Relaxed structures from a DFT study of interstitial O in Ga3AlAs4 (P-43m)

They can include metastable forms and reference structures, such as a clean host or a free molecule. Learned potentials proposed many of the starting structures, and made any amorphous part.

A periodic cell (Al6As24Ga18O, charge -2), relaxed in r2SCAN with forces of up to 0.17 eV/Å left:
49
Lattice="-5.6712 -5.6712 5.6712 -5.6712 5.6712 5.6712 -5.6712 0 -11.3425" pbc="T T T"
As -7.093 1.396 -7.114
As -9.854 -1.487 -7.028
Al -11.309 -0.04 -5.692
Al -5.645 -0.01 -5.706
Ga -8.519 2.762 -5.683
Ga -8.279 -3.061 -5.482
As -9.942 1.398 -4.253
As -4.239 1.4 -4.262
As -10.043 -4.229 -4.242
As -7.102 -1.3 -4.241
Ga -11.306 2.89 -2.865
Ga -11.351 -2.773 -2.776
Ga -8.558 -0.001 -2.768
Ga -2.866 -0.041 -2.822
Ga -5.659 2.764 -2.824
As -12.751 1.422 -1.588
As -4.319 -1.486 -1.483
As -9.859 4.317 -1.484
As -15.58 -1.405 -1.411
As -7.075 1.403 -1.385
As -7.115 -4.23 -1.309
As -10.053 -1.293 -1.293
Ga -8.567 -2.767 0.009
Al -5.64 -0.038 -0.014
Al -0.035 0.016 -0.014
Ga -8.486 2.886 -0.036
Al -11.631 0.293 0.291
As -12.758 -1.583 1.416
As -7.062 -1.428 1.431
As -1.428 -1.412 1.385
O -12.701 1.355 1.354
As -9.757 1.423 1.42
As -4.253 1.405 1.415
As -7.068 4.257 1.431
Ga -13.971 0.182 2.616
Ga -11.531 2.616 2.613
Ga -2.862 -0.04 2.845
Ga -5.657 2.834 2.842
Ga -5.64 -2.814 2.862
Ga -8.437 -0.003 2.853
As -7.104 -4.258 4.219
As -9.934 -1.405 4.242
As -7.057 1.42 4.286
Ga -8.531 2.86 5.639
Ga -8.517 -2.85 5.652
Al -11.35 0.011 5.692
As -7.096 -1.434 7.057
As -9.933 1.426 7.072
Ga -8.512 -0.003 8.438

A periodic cell (Al6As24Ga18O), relaxed in r2SCAN with forces of up to 0.42 eV/Å left:
49
Lattice="-5.6712 -5.6712 5.6712 -5.6712 5.6712 5.6712 -5.6712 0 -11.3425" pbc="T T T"
As -7.122 1.429 -7.063
As -9.929 -1.405 -7.047
Al -5.618 0.082 -5.676
Ga -8.565 2.862 -5.666
Ga -8.375 -2.67 -5.631
Al -11.352 0.017 -5.648
As -6.984 -1.289 -4.207
As -9.944 1.431 -4.229
As -9.596 -3.953 -3.952
Ga -11.416 -2.771 -2.77
Ga -5.645 -2.819 -2.824
Ga -14.205 -0.002 -2.776
Ga -8.512 0.036 -2.815
Ga -2.855 0.023 -2.845
Ga -11.371 2.846 -2.823
As -9.917 -1.384 -1.381
As -4.239 -1.415 -1.417
As -12.773 1.437 -1.371
As -7.098 1.446 -1.402
As -9.939 4.287 -1.419
As -6.987 -4.2 -1.297
Ga -8.473 -2.784 0.041
Al -11.348 0.024 0.031
Al -5.68 -0.013 -0.032
Ga -8.534 2.858 -0.001
O -15.755 0.491 0.532
As -9.909 -4.192 1.425
As -12.798 -1.38 1.422
As -1.474 -1.444 1.433
As -9.924 1.426 1.432
As -4.25 1.364 1.363
As -7.115 4.252 1.422
As -7.063 -1.378 1.455
Ga -5.711 2.731 2.74
Ga -11.375 -2.806 2.832
Ga -2.858 -0.002 2.848
Ga -5.668 -2.832 2.867
Ga -8.522 0.004 2.861
Ga -14.05 0.043 2.997
As -4.306 4.12 4.124
As -7.123 -4.241 4.243
As -9.946 -1.413 4.268
As -7.107 1.412 4.27
Al -5.805 5.465 5.483
Ga -8.521 -2.828 5.678
Al -11.309 -0.013 5.742
Ga -8.539 2.813 5.692
As -7.115 -1.386 7.102
As -9.928 1.411 7.138

A periodic cell (Al6As24Ga18O, charge +2), relaxed in r2SCAN with forces of up to 0.23 eV/Å left:
49
Lattice="-5.6712 -5.6712 5.6712 -5.6712 5.6712 5.6712 -5.6712 0 -11.3425" pbc="T T T"
As -7.174 1.383 -7.047
Ga -8.292 -2.586 -5.846
Al -5.586 0.074 -5.705
Ga -8.553 2.886 -5.65
O -10.967 -4.297 -4.275
As -6.944 -1.34 -4.259
As -9.918 1.404 -4.253
As -9.143 -4.213 -4.226
Ga -11.62 -2.866 -2.888
Ga -8.477 -0.016 -2.871
Ga -11.319 2.851 -2.87
Ga -2.831 -0.04 -2.842
Ga -5.598 2.765 -2.831
As -9.893 -1.559 -1.568
As -4.253 -1.416 -1.413
As -12.696 1.383 -1.445
As -7.075 1.398 -1.437
As -9.906 4.236 -1.418
As -15.661 -1.269 -1.256
Al -11.259 -0.068 -0.069
Ga -8.462 -2.853 -0.029
Al -5.664 0.018 0.015
Ga -8.461 2.814 0.001
Al -0.221 0.146 0.167
As -9.846 -4.257 1.397
As -12.631 -1.508 1.368
As -7.079 -1.42 1.397
As -9.871 1.368 1.37
As -7.072 4.253 1.426
As -1.489 -1.452 1.466
As -4.279 1.462 1.459
Ga -5.718 -2.86 2.83
Ga -8.48 -0.019 2.831
Ga -2.912 -0.01 2.844
Ga -11.257 2.807 2.792
Ga -5.681 2.894 2.919
Ga -13.931 -0.232 2.978
As -7.16 -4.233 4.243
As -9.928 -1.413 4.235
As -4.333 -1.418 4.262
As -12.658 1.429 4.268
As -7.101 1.425 4.267
Ga -8.566 -2.824 5.663
Al -11.3 -0.033 5.7
Al -5.704 0.026 5.697
Ga -8.537 2.819 5.667
As -7.19 -1.356 7.069
As -9.942 1.431 7.113
Ga -8.578 0.03 8.564

A periodic cell (Al6As24Ga18O, charge +1, atomic moments summing to 0.6 μB), relaxed in r2SCAN with forces of up to 0.43 eV/Å left:
49
Lattice="-5.6712 -5.6712 5.6712 -5.6712 5.6712 5.6712 -5.6712 0 -11.3425" pbc="T T T"
As -7.123 1.424 -7.059
As -9.923 -1.418 -7.041
Ga -8.322 -2.672 -5.677
Al -5.623 0.081 -5.677
Ga -8.569 2.853 -5.668
Al -11.354 0.007 -5.648
As -6.99 -1.3 -4.206
As -9.944 1.425 -4.237
As -9.601 -3.915 -3.937
Ga -5.627 -2.804 -2.824
Ga -8.511 0.038 -2.818
Ga -2.854 0.018 -2.847
Ga -11.367 2.839 -2.842
Ga -11.417 -2.757 -2.726
As -9.914 -1.364 -1.368
As -4.239 -1.403 -1.408
As -12.767 1.421 -1.394
As -7.098 1.44 -1.405
As -9.948 4.284 -1.424
As -7.016 -4.182 -1.336
Ga -8.485 -2.782 0.044
Al -11.345 0.038 0.036
Al -5.677 -0.007 -0.014
Ga -8.519 2.849 0.002
O -15.803 0.545 0.575
As -9.909 -4.2 1.42
As -12.777 -1.403 1.407
As -1.478 -1.447 1.439
As -9.925 1.435 1.434
As -4.254 1.384 1.383
As -7.115 4.254 1.417
As -7.065 -1.387 1.455
Ga -11.356 -2.823 2.842
Ga -8.519 0.006 2.85
Ga -2.859 0.007 2.84
Ga -5.715 2.745 2.76
Ga -5.668 -2.834 2.864
Ga -14.016 -0.042 2.997
As -4.315 4.132 4.149
As -7.127 -4.237 4.235
As -9.937 -1.409 4.259
As -7.111 1.404 4.269
Al -5.824 5.486 5.498
Ga -8.522 -2.829 5.678
Al -11.318 -0.024 5.722
Ga -8.538 2.816 5.684
As -7.106 -1.405 7.106
As -9.935 1.416 7.126
Ga -8.553 -0.015 8.552

A periodic cell (Al6As24Ga18O, charge +1, atomic moments summing to 0.6 μB), relaxed in r2SCAN with forces of up to 0.43 eV/Å left:
49
Lattice="-5.6712 -5.6712 5.6712 -5.6712 5.6712 5.6712 -5.6712 0 -11.3425" pbc="T T T"
As -7.103 1.366 -7.106
Ga -8.503 -2.876 -5.691
Al -5.672 -0.029 -5.677
Ga -8.561 2.753 -5.705
Al -11.317 -0.072 -5.648
As -9.916 -4.314 -4.308
As -7.084 -1.446 -4.264
As -4.266 1.396 -4.269
As -9.937 1.377 -4.242
As -12.736 4.252 -4.247
Ga -11.372 -2.948 -2.926
Ga -5.679 2.824 -2.88
Ga -8.524 -0.047 -2.843
Ga -2.835 -0.001 -2.849
Ga -11.334 2.811 -2.842
Ga -5.718 -2.79 -2.741
As -9.96 -1.543 -1.545
As -4.232 -1.394 -1.383
As -12.757 1.395 -1.443
As -7.075 1.386 -1.436
As -9.916 4.228 -1.41
Al -11.483 -0.24 -0.171
Ga -8.555 -2.848 -0.023
Al -5.67 0 0.017
Ga -8.368 2.909 -0.048
O -10.236 0.255 0.908
As -12.855 -1.517 1.391
As -7.101 -1.434 1.392
As -4.248 1.395 1.42
As -7.022 4.301 1.423
As -9.607 1.691 1.714
Ga -5.674 -2.863 2.811
Ga -14.187 -0.036 2.803
Ga -2.844 -0.042 2.831
Ga -5.629 2.834 2.82
Ga -8.335 -0.056 2.983
As -7.095 -4.26 4.233
As -4.253 -1.457 4.241
As -9.937 -1.413 4.228
As -12.781 1.389 4.251
As -6.992 1.466 4.332
Ga -8.527 -2.864 5.648
Al -5.677 5.639 5.63
Al -11.306 0.027 5.652
Ga -8.488 2.846 5.701
As -7.108 -1.461 7.066
As -9.902 1.414 7.078
Ga -8.496 -0.018 8.481
As -9.908 -1.428 9.907

A periodic cell (Al6As24Ga18O), relaxed in r2SCAN with forces of up to 0.34 eV/Å left:
49
Lattice="-5.6712 -5.6712 5.6712 -5.6712 5.6712 5.6712 -5.6712 0 -11.3425" pbc="T T T"
Ga -8.482 -0.013 -8.508
As -9.886 -1.424 -7.079
As -7.064 1.398 -7.099
Ga -8.451 -2.882 -5.692
Al -11.329 -0.029 -5.669
Al -5.646 -0.01 -5.678
Ga -8.54 2.757 -5.688
As -9.899 -4.267 -4.279
As -7.041 -1.436 -4.258
As -9.937 1.372 -4.249
As -12.702 4.269 -4.244
Ga -11.328 -2.864 -2.869
Ga -8.484 -0.022 -2.856
Ga -5.669 2.808 -2.86
Ga -2.8 0.032 -2.837
Ga -11.319 2.812 -2.831
Ga -5.631 -2.655 -2.653
As -12.842 1.375 -1.559
As -9.899 -1.461 -1.458
As -15.572 -1.41 -1.412
As -7.079 1.409 -1.415
As -9.896 4.245 -1.418
As -4.187 -1.274 -1.288
Al -11.544 -0.167 -0.204
Ga -8.49 -2.859 -0.018
Al -16.99 0.008 -0.016
Ga -8.381 2.936 -0.007
Al -5.672 0.075 0.077
O -10.987 1.092 0.803
As -9.903 -4.264 1.407
As -12.808 -1.524 1.386
As -7.075 -1.424 1.408
As -6.997 4.332 1.433
As -4.232 1.449 1.464
As -9.649 1.758 1.734
Ga -5.639 -2.82 2.832
Ga -14.152 -0.027 2.786
Ga -8.442 -0.034 2.893
Ga -5.644 2.863 2.864
As -7.054 -4.236 4.247
As -9.931 -1.433 4.241
As -12.74 1.422 4.211
As -7.045 1.428 4.283
Al -11.312 0.045 5.627
Ga -8.505 -2.852 5.656
Ga -8.45 2.868 5.69
As -9.931 1.458 7.024
As -7.091 -1.44 7.064
Ga -8.574 -0.018 8.401

A periodic cell (Al6As24Ga18O, charge -2), relaxed in r2SCAN with forces of up to 0.15 eV/Å left:
49
Lattice="-5.6712 -5.6712 5.6712 -5.6712 5.6712 5.6712 -5.6712 0 -11.3425" pbc="T T T"
Ga -8.488 0.012 -8.447
As -9.902 -1.425 -7.071
As -7.064 1.435 -7.076
Ga -8.483 -2.843 -5.667
Al -5.65 0.017 -5.693
Ga -8.485 2.856 -5.655
As -9.943 1.42 -4.29
As -9.904 -4.246 -4.23
As -7.062 -1.408 -4.25
Ga -11.367 -2.801 -2.872
Ga -14.134 -0.038 -2.86
Ga -8.544 0.012 -2.859
Ga -11.347 2.846 -2.859
Ga -5.566 2.718 -2.722
Ga -3.064 0.213 -2.581
As -4.254 -1.603 -1.429
As -15.574 -1.406 -1.399
As -9.927 -1.421 -1.447
As -12.747 1.413 -1.43
As -7.214 1.445 -1.435
As -9.935 4.259 -1.437
O -4.262 1.299 -1.324
Al -5.367 0.278 -0.292
Ga -8.441 -2.77 -0.014
Al -16.967 0.021 0.004
Al -11.347 -0.024 -0.014
Ga -8.508 2.887 0.027
As -9.902 -4.214 1.319
As -6.945 -1.296 1.276
As -12.711 -1.447 1.444
As -1.43 -1.396 1.398
As -9.916 1.393 1.374
As -7.16 4.332 1.482
As -4.266 1.429 1.592
Ga -5.639 -2.77 2.759
Ga -14.155 -0.024 2.82
Ga -8.444 -0.021 2.762
Ga -11.341 2.749 2.808
Ga -5.713 2.901 2.855
As -6.944 -4.219 4.229
As -9.918 -1.323 4.223
As -7.061 1.39 4.241
As -12.768 1.398 4.253
Ga -8.747 -3.093 5.457
Al -11.363 -0.018 5.697
Al -5.695 -0.041 5.686
Ga -8.482 2.759 5.666
As -7.155 -1.49 7.011
As -9.905 1.393 7.096

A periodic cell (Al6As24Ga18O, charge -2), relaxed in r2SCAN with forces of up to 0.16 eV/Å left:
49
Lattice="-5.6712 -5.6712 5.6712 -5.6712 5.6712 5.6712 -5.6712 0 -11.3425" pbc="T T T"
Al -5.701 -0.041 -11.274
Ga -8.464 -0.041 -8.477
As -9.948 -1.4 -7.06
As -7.096 1.42 -7.038
Ga -8.548 -2.823 -5.649
Al -11.317 0.015 -5.61
Al -5.643 0.023 -5.641
Ga -8.452 2.891 -5.614
As -7.036 -1.457 -4.251
As -9.854 1.405 -4.252
As -9.935 -4.252 -4.242
As -12.757 -1.421 -4.202
As -4.246 1.42 -4.189
As -12.674 4.174 -4.124
Ga -11.333 -2.873 -2.791
Ga -8.473 -0.034 -2.803
Ga -2.8 -0.038 -2.822
Ga -5.639 -2.816 -2.73
Ga -11.132 2.598 -2.512
As -7.069 -4.249 -1.369
As -9.89 -1.489 -1.407
As -12.968 1.374 -1.41
As -7.021 1.398 -1.411
As -9.862 4.413 -1.422
As -4.218 -1.397 -1.331
O -10.13 1.531 -1.148
Al -11.082 0.321 -0.209
Ga -8.769 2.596 -0.147
Ga -8.508 -2.867 0.039
Al -5.649 0.016 0.054
As -12.619 -1.295 1.331
As -7.161 4.165 1.388
As -7.097 -1.41 1.467
As -4.242 1.4 1.501
As -9.89 1.374 1.684
Ga -11.359 -2.789 2.835
Ga -14.093 0.034 2.788
Ga -5.676 -2.845 2.873
Ga -5.717 2.836 2.858
Ga -8.476 -0.04 3.001
As -7.081 -4.276 4.297
As -9.928 -1.463 4.346
As -7.068 1.415 4.349
As -4.299 4.214 4.296
Ga -8.499 -2.875 5.737
Al -11.386 -0.044 5.731
Ga -8.471 2.861 5.765
As -9.964 1.41 7.091
Ga -8.614 -0.041 8.515

A periodic cell (Al6As24Ga18O, charge +1, atomic moments summing to 0.6 μB), relaxed in r2SCAN with forces of up to 0.53 eV/Å left:
49
Lattice="-5.6712 -5.6712 5.6712 -5.6712 5.6712 5.6712 -5.6712 0 -11.3425" pbc="T T T"
As -7.116 1.408 -7.072
As -9.916 -1.429 -7.035
Al -5.606 0.088 -5.682
Ga -8.55 2.833 -5.661
Ga -8.312 -2.654 -5.643
Al -11.342 0.001 -5.646
O -10.341 -4.817 -5.261
As -12.762 -1.403 -4.224
As -6.951 -1.282 -4.199
As -9.933 1.412 -4.234
As -9.591 -3.916 -3.952
Ga -2.892 -0.01 -2.872
Ga -14.214 -0.001 -2.781
Ga -8.492 0.036 -2.822
Ga -11.363 2.814 -2.827
Ga -5.673 2.843 -2.815
Ga -11.404 -2.746 -2.704
As -7.035 -4.212 -1.364
As -9.884 -1.367 -1.363
As -4.239 -1.422 -1.397
As -12.767 1.414 -1.369
As -7.089 1.434 -1.397
As -9.951 4.253 -1.41
Ga -8.446 -2.778 0.045
Al -11.336 0.025 0.042
Al -5.665 -0.005 -0.011
Ga -8.518 2.838 0.003
As -9.904 -4.177 1.405
As -12.771 -1.415 1.413
As -9.912 1.423 1.438
As -4.248 1.39 1.39
As -7.116 4.244 1.419
As -1.474 -1.466 1.451
As -7.037 -1.387 1.464
Ga -2.869 -0.008 2.845
Ga -11.301 2.849 2.849
Ga -5.714 2.756 2.781
Ga -5.656 -2.849 2.88
Ga -8.499 -0.001 2.854
Ga -14.067 -0.059 2.973
As -7.179 -4.245 4.192
As -4.286 4.142 4.174
As -9.93 -1.407 4.263
As -7.099 1.4 4.282
Al -5.877 5.474 5.477
Ga -8.507 -2.83 5.692
Al -11.334 -0.025 5.714
Ga -8.535 2.797 5.699
As -9.944 1.396 7.124

A periodic cell (Al6As24Ga18O, charge +1, atomic moments summing to 0.6 μB), relaxed in r2SCAN with forces of up to 0.48 eV/Å left:
49
Lattice="-5.6712 -5.6712 5.6712 -5.6712 5.6712 5.6712 -5.6712 0 -11.3425" pbc="T T T"
Ga -8.471 -0.009 -8.483
As -9.883 -1.447 -7.086
As -7.091 1.452 -7.078
Ga -8.479 -2.851 -5.667
Al -5.707 0.053 -5.659
Ga -8.537 2.871 -5.726
Al -11.339 5.658 -5.65
As -9.917 -4.244 -4.258
As -9.998 1.469 -4.331
As -7.053 -1.421 -4.243
Ga -8.67 -0.082 -3.013
Ga -11.336 -2.837 -2.845
Ga -2.83 -0.022 -2.812
Ga -11.374 2.863 -2.844
As -7.427 1.747 -1.786
As -12.759 1.425 -1.451
As -4.153 -1.515 -1.397
As -9.905 -1.424 -1.397
As -10 4.335 -1.441
O -6.501 0.563 -0.917
Al -11.334 0.042 -0.054
Ga -8.452 -2.849 0.013
Ga -8.655 2.933 0.019
Al -5.466 -0.21 0.198
As -12.798 -1.337 1.327
As -9.902 -4.268 1.412
As -9.937 1.403 1.419
As -7.101 4.235 1.395
As -7.055 -1.509 1.505
As -4.197 1.425 1.469
Ga -11.306 -2.723 2.661
Ga -14.182 0.024 2.831
Ga -8.489 -0.025 2.82
Ga -5.676 2.827 2.821
Ga -5.638 -2.916 2.892
Ga -11.319 2.829 2.877
As -9.941 -1.434 4.236
As -7.054 1.371 4.221
As -7.086 -4.297 4.285
As -12.745 1.399 4.254
Al -5.678 -0.061 5.626
Ga -8.503 -2.851 5.656
Al -11.342 -0.02 5.665
Ga -8.441 2.749 5.674
As -7.086 -1.429 7.082
As -9.914 1.383 7.08
As -7.097 4.247 7.077
Ga -8.503 -0.014 8.494
As -9.957 -1.396 9.896

A periodic cell (Al6As24Ga18O, charge -2), relaxed in r2SCAN with forces of up to 0.14 eV/Å left:
49
Lattice="-5.6712 -5.6712 5.6712 -5.6712 5.6712 5.6712 -5.6712 0 -11.3425" pbc="T T T"
As -7.082 1.446 -7.135
As -9.844 -1.475 -7.034
Al -11.287 -0.008 -5.709
Al -5.676 0.049 -5.688
Ga -8.494 2.823 -5.695
Ga -8.233 -3.049 -5.494
As -9.927 1.447 -4.276
As -9.993 -4.228 -4.241
As -7.128 -1.234 -4.233
Ga -11.343 2.894 -2.91
Ga -11.322 -2.748 -2.809
Ga -2.865 -0.01 -2.836
Ga -8.573 0.057 -2.762
As -12.768 1.418 -1.645
As -4.323 -1.461 -1.513
As -7.132 -4.229 -1.38
As -7.058 1.449 -1.408
As -9.937 4.267 -1.418
As -10.051 -1.267 -1.302
Ga -8.541 -2.746 -0.029
Al -5.626 -0.005 -0.038
Ga -8.448 2.891 -0.013
Al -11.6 0.352 0.248
O -12.583 1.512 1.226
As -9.899 -4.226 1.389
As -12.782 -1.477 1.424
As -7.037 -1.408 1.405
As -1.431 -1.361 1.365
As -9.71 1.423 1.423
As -4.244 1.43 1.402
As -7.05 4.303 1.414
Ga -11.541 2.628 2.541
Ga -11.331 -2.847 2.809
Ga -5.618 -2.793 2.834
Ga -14.161 0.038 2.788
Ga -8.402 0.006 2.849
Ga -2.863 -0.009 2.848
Ga -5.654 2.858 2.825
As -7.088 -4.232 4.196
As -9.918 -1.386 4.226
As -7.042 1.445 4.277
Al -5.685 -5.62 5.641
Ga -8.502 -2.833 5.633
Al -11.347 0.049 5.648
Ga -8.521 2.902 5.609
As -7.074 -1.417 7.022
As -9.924 1.454 7.026
Ga -8.518 0.001 8.382
As -9.904 -1.376 9.904

A periodic cell (Al6As24Ga18O), relaxed in r2SCAN with forces of up to 0.56 eV/Å left:
49
Lattice="-5.6712 -5.6712 5.6712 -5.6712 5.6712 5.6712 -5.6712 0 -11.3425" pbc="T T T"
As -9.898 -1.421 -7.082
As -7.064 1.425 -7.123
As -9.901 4.226 -7.103
Ga -8.392 -2.748 -5.679
Al -11.316 -0.008 -5.664
Al -5.645 0.041 -5.701
Ga -8.486 2.816 -5.678
O -11.031 -4.629 -4.763
As -9.899 1.41 -4.253
As -12.712 -1.434 -4.246
As -7.007 -1.351 -4.231
As -9.643 -3.917 -3.921
Ga -2.893 -0.013 -2.924
Ga -11.336 2.816 -2.852
Ga -5.639 -2.799 -2.795
Ga -14.154 -0.02 -2.841
Ga -8.467 0.031 -2.825
Ga -11.297 -2.652 -2.65
As -4.227 -1.402 -1.396
As -12.741 1.41 -1.407
As -7.051 1.439 -1.414
As -9.929 4.248 -1.422
As -9.855 -1.272 -1.279
Ga -8.455 -2.805 0.029
Al -5.647 0.013 0.001
Ga -8.505 2.824 -0.007
Al -11.335 0.077 0.089
As -9.932 -4.218 1.368
As -12.741 -1.419 1.42
As -7.034 -1.402 1.437
As -4.229 1.41 1.412
As -7.091 4.23 1.407
As -9.902 1.455 1.477
Ga -5.65 -2.855 2.849
Ga -11.306 -2.817 2.845
Ga -8.48 -0.009 2.846
Ga -2.806 -0.025 2.798
Ga -5.653 2.817 2.824
Ga -14.095 -0.027 2.911
As -7.164 -4.289 4.129
As -9.882 -1.421 4.277
As -12.706 1.436 4.299
As -7.063 1.401 4.257
Al -5.884 5.506 5.496
Ga -8.451 -2.879 5.667
Al -11.33 -0.034 5.688
Ga -8.551 2.75 5.667
As -9.943 1.366 7.109
As -7.151 4.136 7.067

A periodic cell (Al6As24Ga18O, charge +1, atomic moments summing to 0.6 μB), relaxed in r2SCAN with forces of up to 0.35 eV/Å left:
49
Lattice="-5.6712 -5.6712 5.6712 -5.6712 5.6712 5.6712 -5.6712 0 -11.3425" pbc="T T T"
As -7.15 1.375 -7.066
Ga -8.313 -2.681 -5.792
Al -11.35 0.009 -5.654
Al -5.586 0.061 -5.706
Ga -8.532 2.862 -5.666
O -11.062 -4.341 -4.378
As -6.954 -1.35 -4.275
As -9.9 1.401 -4.264
As -9.304 -3.957 -3.944
Ga -11.581 -2.899 -2.914
Ga -8.465 -0.017 -2.872
Ga -2.843 -0.032 -2.866
Ga -11.309 2.826 -2.875
Ga -14.213 0.016 -2.777
As -9.897 -1.507 -1.519
As -4.242 -1.419 -1.413
As -12.696 1.401 -1.443
As -7.063 1.403 -1.441
As -9.903 4.237 -1.429
As -15.645 -1.302 -1.284
Ga -8.447 -2.85 -0.034
Al -11.287 -0.034 -0.043
Al -5.652 0.017 0.01
Ga -8.467 2.814 -0.016
Al -0.216 0.088 0.095
As -9.861 -4.24 1.387
As -12.684 -1.463 1.377
As -7.069 -1.415 1.398
As -9.878 1.387 1.385
As -7.076 4.241 1.416
As -4.271 1.452 1.458
Ga -11.291 -2.871 2.823
Ga -5.697 -2.863 2.827
Ga -8.476 -0.016 2.828
Ga -2.894 -0.035 2.839
Ga -11.277 2.819 2.812
Ga -5.672 2.892 2.906
Ga -13.971 -0.146 2.962
As -7.159 -4.245 4.207
As -9.923 -1.412 4.238
As -4.3 -1.441 4.272
As -12.64 1.405 4.293
As -7.084 1.415 4.261
Ga -8.549 -2.841 5.652
Al -11.288 -0.028 5.716
Ga -8.528 2.799 5.669
As -7.167 -1.374 7.062
As -9.921 1.407 7.122
As -7.152 4.198 7.122

A periodic cell (Al12As48Ga36O, charge -2), relaxed in r2SCAN with forces of up to 0.11 eV/Å left:
97
Lattice="5.6712 11.3425 5.6712 5.6712 5.6712 -11.3425 -5.6712 11.3425 -5.6712" pbc="T T T"
As 1.305 18.439 -15.592
Ga 0.04 14.217 -14.135
As 1.484 15.686 -12.824
As 4.256 12.744 -12.729
As 4.255 18.435 -12.652
As 4.261 24.117 -12.74
Ga 2.805 14.209 -11.387
Al 0.017 17.004 -11.382
Ga 2.85 8.52 -11.323
Al 0.006 11.355 -11.337
Ga -2.829 14.187 -11.333
Al 5.684 17.008 -11.312
Ga 2.823 19.86 -11.307
As 4.24 9.962 -9.906
As 1.446 12.763 -9.944
As -1.417 15.638 -9.945
As 4.25 15.585 -9.928
As 1.405 18.423 -9.918
As 4.257 21.283 -9.917
As 7.055 24.082 -9.915
Ga 0.013 14.199 -8.581
Ga 2.841 5.692 -8.499
Ga 5.626 8.522 -8.493
Ga 2.77 11.311 -8.455
Ga 8.503 11.383 -8.499
Ga 5.673 14.182 -8.514
Ga 2.836 17.004 -8.511
Ga 5.681 19.858 -8.504
Ga 2.846 22.697 -8.494
Ga 0.039 8.568 -8.44
As -1.406 12.763 -7.259
As 4.233 7.112 -7.061
As 7.092 9.931 -7.09
As 4.271 12.75 -7.113
As 1.416 15.589 -7.09
As 7.092 15.606 -7.083
As 4.258 18.428 -7.096
As 1.416 21.273 -7.086
As 7.097 21.278 -7.08
As 4.262 24.116 -7.083
As 1.284 10.065 -6.952
Al -0.001 5.683 -5.662
Ga 2.768 8.561 -5.707
Al 5.673 11.343 -5.675
Ga 2.905 14.199 -5.69
Ga 8.513 14.19 -5.653
Al 5.691 17.042 -5.66
Al 11.314 17.008 -5.679
Al 0.016 17.055 -5.688
Ga 2.849 19.851 -5.673
Ga -2.611 13.956 -5.487
Al -0.302 11.648 -5.371
As 1.444 7.074 -4.253
As -1.414 9.764 -4.254
As 4.265 9.911 -4.271
O -1.364 12.709 -4.311
As 1.585 12.765 -4.265
As 7.087 12.759 -4.252
As 4.277 15.631 -4.254
As -1.41 15.715 -4.261
As 4.272 21.256 -4.267
As 9.925 15.597 -4.235
As 1.436 18.439 -4.25
As 7.087 18.464 -4.232
Ga -0.181 13.962 -3.059
Ga -2.626 11.522 -3.05
Ga 2.824 22.679 -2.895
Ga 0.035 2.887 -2.794
Ga 2.801 5.632 -2.801
Ga -2.825 5.68 -2.839
Ga 0.012 8.442 -2.822
Ga 5.667 8.506 -2.843
Ga 2.895 11.339 -2.826
Ga 5.672 14.187 -2.835
Ga 2.809 16.98 -2.8
Ga 0.012 19.858 -2.827
As 1.339 15.531 -1.489
As 4.247 7.098 -1.432
As 1.414 9.936 -1.433
As 4.265 12.777 -1.394
As 7.089 15.606 -1.412
As 4.261 18.418 -1.438
As 1.433 21.277 -1.409
As 1.487 4.189 -1.327
Al 0.023 5.64 -0.017
Ga 2.834 8.518 -0.009
Al 5.671 11.355 0.004
Ga 2.808 14.235 -0.027
Al 0.027 16.981 -0.027
Ga 2.821 19.785 -0.004
As 1.41 7.102 1.406
As 4.257 9.93 1.42
As 1.433 12.774 1.417
As 7.065 12.778 1.409
As 4.263 15.598 1.42
Ga 2.841 11.358 2.839
As 4.254 12.775 4.249
